formula; space group; case; method; remark; result
Sc4TlS2; Cmcm; (131) surface; r2SCAN+rVV10; -; γ_surf 1.3 J/m2
Pt8Te; I4/mmm; (310) surface; r2SCAN; perhaps lowered by a distortion; γ_surf 1.0 J/m2
Li2W2O7; P-1; -; r2SCAN; -; "mass density 6.03 g cm⁻³; decomposition energy (negative if stable) -3 meV atom⁻¹; atomization energy per atom 5.93 eV/atom"
V4C; I41/amd; -; r2SCAN; -; "elongation of the equilibrium crystal habit 1; flatness of the Wulff construction 1.065; surface area fraction of the dominant form on the equilibrium crystal shape 39 %; mean specific surface energy of the Wulff polyhedron 2.88 J/m2; formation energy of a 5-nanometer particle 0.015 eV/atom; Wulff shape sphericity Ψ 0.96"
orthorhombic HfCaTlF7; Cmcm; -; r2SCAN; -; ΔEf -3.7 eV/atom
HfMoN2; P63/mmc; -; HSE06; -; volume per atom 11 Å³ per atom
orthorhombic Rh2Mn4As3; Amm2; -; r2SCAN; -; ΔEf -0.5 eV/atom
tetragonal Ca2SrBN3; P4/mmm; -; r2SCAN; -; net spin moment 0.0 μB/atom
monoclinic Cr4Al3ZnMg4S16; P2/m; -; HSE06; -; ΔEf -1.2 eV/atom
triclinic BaBr4; P-1; -; r2SCAN+rVV10; -; incompressibility 20 GPa
(100)-oriented tetragonal InTi surface; P4/mmm; -; r2SCAN; -; γ_surf 1.3 J/m2
rhombohedral CaRb4Br6; R-3c; -; r2SCAN; -; net spin moment 0.0 μB/atom
double perovskite NbCoSr2O6; Fm-3m; temperature: 300; self-consistent phonons (a learned potential corrected by r2SCAN+U, on DFT's structure as the potential relaxed it when warm); -; "minimum static SCPH frequency in the superlattice at 300 K with an r2SCAN+U-corrected potential 77 cm-1; static frequency ω of the lowest-lying zone-boundary phonon that doubles the unit cell, calculated by SCPH at 300 K with a potential corrected to the r2SCAN+U level 97 cm-1; static SCPH frequency of the lowest zone-centre optic mode at 300 K using an r2SCAN+U-corrected machine-learned potential 78 cm-1; lattice anharmonicity σ with thermal and zero-point fluctuations at 300 K (SCPH, potential corrected to r2SCAN+U) 0.17; volume per atom at 300 K from SCPH with an r2SCAN+U-corrected potential 11.86 Å³ per atom; vibrational free energy F_vib at 300 K from SCPH with an r2SCAN+U-corrected potential 36.1 meV atom⁻¹"
RbGaSe3; P21/c; -; HSE06; -; calculated smallest direct band-gap energy Eg,dir 2.63 eV
monoclinic W2SmTlO8; C2/c; -; HSE06; 4f levels left out; calculated smallest direct band-gap energy Eg,dir 4.45 eV
YMgIn; P-62m; -; r2SCAN; -; ΔEf -0.5 eV/atom